Computed values

Nb2Sn [I4/mmm], neutral Nb vacancy, 27-atom cell by DFT-r2SCAN → mean outward relaxation of the nearest neighbours around the defect -0.006 Å, largest displacement of a host atom 0.058 Å
antiferrodistortive strontium titanium trioxide, Zn substituting for Ti (ZnTi), 1 out of 8 by DFT-PBEsol (remark: doubtful) → total spin moment per cell 0.331 μ_B, maximum local spin moment 0.017 μ_B
WCo5Pt6 [Cmmm, orthorhombic], (010) facet, d_slab = 11.3 Å by DFT-HSE06 → calculated energy gap 0.0 eV
In2AlSb3 [Cmc2_1, orthorhombic], (100) facet, d_slab = 8.9 Å by DFT-HSE06 (remark: doubtful: it includes the strain energy of another functional's geometry) → E_surf 0.4 J m-2
Hf4S2Se5Te [Pm], neutral Se vacancy (site 2 of 5), 48-atom cell by HSE06+D3(BJ) → calculated energy separation between the highest filled and lowest empty states 0.000 eV
Au2Cu [I4/mmm, tetragonal], (001) facet, d_slab = 5.7 Å by TASK → mean density of states in a window of roughly ±0.2 eV centred on EF 0.248 states/eV per atom
Ca3PdGa3Ge2 [P-62m, hexagonal], (10-10) facet, d_slab = 6.0 Å by DFT-PBEsol → calculated energy gap 0.0 eV
Ca3GaN [Pm-3m, cubic], neutral missing Ga atom (VGa), 35-site supercell by mBEEF → mean density of states in a window of roughly ±0.4 eV centred on EF 0.585 states/eV per atom
LaIr2SnGe [Cmme, orthorhombic], Pt substituting for Ir (PtIr) (5-fold site), 1 out of 12 by vdW-DF-cx → mean density of states in a window of roughly ±0.4 eV centred on EF 0.554 states/eV per atom
CdI2-type nickel(IV) oxide, Zn substituting for Ni (ZnNi), doped with 11.1% zinc by r2SCAN+D3(BJ) → calculated largest gap near EF 0.605 eV, calculated energy separation between the highest filled and lowest empty states 0.406 eV
ZrCoPt2 [P4/mmm], Cu substituting for Pt, 1 in 16 by DFT-r2SCAN → unit cell dimension a 3.909 Å, cell length c 3.971 Å, average distance from the impurity site to the 12 nearest atoms 2.761 Å, lattice volume change on a per-atom basis -0.702 %
marcasite-type platinum dibismuthide, (110) facet, d_slab = 8.6 Å by DFT-PBEsol (remark: doubtful) → mean density of states in a window of roughly ±0.2 eV centred on EF 0.512 states/eV per atom
zinc molybdenum oxide (ZnMoO4) [P2/c, monoclinic], Pd substituting for Zn (PdZn), 1 out of 4 by DFT-HSE06 → unit cell dimension a 4.726 Å, b 5.817 Å, cell length c 4.886 Å, average distance from the impurity site to the 6 nearest atoms 2.181 Å, lattice volume change on a per-atom basis 1.834 %
Pd2InAl, thin film exposing the (110) face, approx. thickness 9 Å, Ga instead of the outermost Al by DFT-r2SCAN → electron work function 4.6 eV
Ca3Pd9B2Sn [P-3m1, trigonal], Cd substituting for Ca (CdCa) (12-fold site), 1 out of 6 by mBEEF (remark: doubtful: it includes the strain energy of another functional's geometry) → substitution energy 1.2 eV
Ag4CuIn [Cm, monoclinic], neutral missing In atom (VIn) (12-fold site), relative to the pure elements, supercell of 36 atoms by DFT-PBEsol → defect formation energy 0.7 eV
SrCa2Te3 [P-3m1, trigonal], Sb substituting for Te (SbTe) (next to 3 Ca and 3 Sr), 1 out of 12 by r2SCAN+D3(BJ) (remark: doubtful: the moment doesn't fit the electron count, so bands are partly filled on this k-mesh) → total spin moment per cell 0.883 μ_B, maximum local spin moment 0.415 μ_B
Nb5Mo4 [I4/mmm, tetragonal], (110) facet, d_slab = 20.4 Å by DFT-r2SCAN → E_surf 2.6 J m-2
Ga2STe2 [Cm, monoclinic] by DFT-HSE06 → calculated energy gap 2.4 eV
CsNaPb2Br6 [R3, rhombohedral], neutral missing Na atom (VNa), relative to the pure elements, supercell of 40 atoms by DFT (LDA) (remark: doubtful: it includes the strain energy of another functional's geometry) → defect formation energy 3.5 eV
Heusler Co2MnGa [Fm-3m, cubic], (110) facet, d_slab = 6.0 Å by vdW-DF-cx → electron work function 4.6 eV
Ba2ZnSi3 [Fmmm, orthorhombic], Mg substituting for Zn (MgZn), 1 out of 4 by r2SCAN-L (remark: doubtful: it includes the strain energy of another functional's geometry) → substitution energy 0.5 eV
TiRuIrAl, thin film exposing the (110) face, approx. thickness 11 Å, Tl instead of the outermost Al by SG4 → electron work function 4.2 eV
Fe2ZnAl [I-4m2, tetragonal], (100) facet, d_slab = 7.2 Å by vdW-DF2 → magnetic moment per atom 1.2 μ_B/atom
BaLaSb [I4/mmm, tetragonal] by WC → average volume per atom 37 Å³/atom
Ti2MoAl, thin film exposing the (110) face, approx. thickness 14 Å, Ta instead of the outermost Ti by DFT-PBEsol → mean nearest-neighbor separation 2.676 Å, thickness excluding van der Waals radii 12.18 Å, first-neighbor distance from a substitutional site to the film's host atoms 2.627 Å
YbNi2P2 [I4/mmm, tetragonal], (100) facet, d_slab = 11.5 Å by r2SCAN+rVV10 → calculated energy gap 0.0 eV
Pt8Pd, thin film exposing the (110) face, ~12 Å thick ({100} of the parent cubic lattice) by DFT-r2SCAN → electron work function 5.8 eV
La3RhAg2In3 [P-62m, hexagonal], (10-10) facet, d_slab = 13.0 Å by DFT-HSE06 → calculated energy gap 0.0 eV
Sn4BiTe5 [I4/m, tetragonal], (110) facet, d_slab = 21.1 Å by BEEF-vdW (remark: doubtful) → mean density of states in a window of roughly ±0.2 eV centred on EF 0.469 states/eV per atom
YRh4Ga2Al [R-3m, rhombohedral], neutral Al-on-Rh antisite (AlRh) (14-fold site), 32-site supercell by DFT-r2SCAN → mean density of states in a window of roughly ±0.4 eV centred on EF 0.393 states/eV per atom
MgZnSSe [Cm, monoclinic], Cu substituting for Zn (CuZn) (site 1 of 3), 1 out of 9 by MS0 → total spin moment per cell 1 μ_B, maximum local spin moment 0.456 μ_B